1. AlAs, (110) film, about 14 Å thick, with Sb for the outermost As: HSE06@PBE computed bandgap 0.87 eV